DFT results

r²SCAN with a full core hole run on In-Ga-O in the amorphous phase (In:Ga at. ratio 3:1), O atom (neighbours Ga at 1.82 Å (which has 4 O), In at 2.23 Å (5 O), In at 2.24 Å (5 O)), defect-free, quenched sample 3, 1 eV broadening, energy scale calibrated to ZnO's measured peak (remark: not checked against measurements; a learned potential made the glass) finished: cross section at the 1st of 3 maxima in the O K-edge NEXAFS spectrum = 1.02 Mb, cross section at the 2nd of 3 maxima in the O K-edge NEXAFS = 0.90 Mb, σ_peak (O K-edge XAS, peak 3 of 3) = 0.38 Mb
LAK with a full core hole on r²SCAN geometries run on a-InGaZnO₄ obtained at a quenching rate of 3 K ps⁻¹, O atom (neighbours Ga at 1.84 Å (which has 4 O), Zn at 1.95 Å (4 O), In at 2.12 Å (5 O)), defect-free, quenched sample 7, 1 eV broadening, energy scale calibrated to ZnO's measured peak (remark: not checked against measurements; a learned potential made the glass) finished: cross section at the 1st of 2 maxima in the O K-edge NEXAFS spectrum = 0.88 Mb, cross section at the 2nd of 2 maxima in the O K-edge NEXAFS = 0.87 Mb
r²SCAN with half a core hole run on Ga-Zn-O in the amorphous phase (Ga:Zn at. ratio 1:5), mean spectrum of 8 random O atoms, defect-free, quenched sample 4, 1 eV broadening, energy scale calibrated to ZnO's measured peak (remark: not checked against measurements; a learned potential made the glass) finished: cross-section at the top of the only O K-edge NEXAFS peak = 1.21 Mb
r²SCAN with a full core hole run on Ga-Zn-O in the amorphous phase (Ga:Zn at. ratio 1:2), O atom (neighbours Ga at 1.86 Å (which has 4 O), Zn at 2.01 Å (4 O), Zn at 2.01 Å (4 O), Zn at 2.18 Å (4 O); 2.73 Å from the defect) at an O vacancy (charge +2; the missing O was bonded to 4 Zn; nearest metals Zn at 2.1 Å, Zn at 2.4 Å, Zn at 2.5 Å, Zn at 2.9 Å and Ga at 3.0 Å), 1 eV broadening, energy scale calibrated to ZnO's measured peak (remark: not checked against measurements; a learned potential made the glass; includes a lasting rearrangement of the glass) finished: cross section at the 1st of 3 maxima in the O K-edge NEXAFS spectrum = 0.99 Mb, cross section at the 2nd of 3 maxima in the O K-edge NEXAFS = 1.15 Mb, σ_peak (O K-edge XAS, peak 3 of 3) = 0.36 Mb